Simulation summary

formula	space group	system	functional	remark	result
Si2N2O	Cmc21	B on Si's site next to P on Si's site, charge +1, spin 1/2, about C1 symmetry, nucleus: B with 1 O at 1.43 Å and 3 N at 1.54 to 1.66 Å, part of the defect, 1.66 Å from the atom with the most spin	hybrid DFT (HSE06)	not fully relaxed	CQ(¹¹B) -1.05 MHz; asymmetry parameter of the electric-field-gradient (EFG) tensor 0.75; local spin population from Voronoi analysis -0.012 electrons; local s-channel spin population (PAW-sphere projection) -0.004 electrons; integrated p spin density inside the atomic PAW sphere -0.013 electrons
boron nitride (BN)	F-43m	V_{N}–O_{N}, charge +1, spin 1/2, about Cs symmetry, nucleus: B with 4 N at 1.55 to 1.57 Å, 2.61 Å from the atom with the most spin, mean of 2 alike	r2SCAN on HSE06 geometries	this charge is never the stable one	CQ(¹¹B) -0.15 MHz; local spin population from Voronoi analysis 0.004 electrons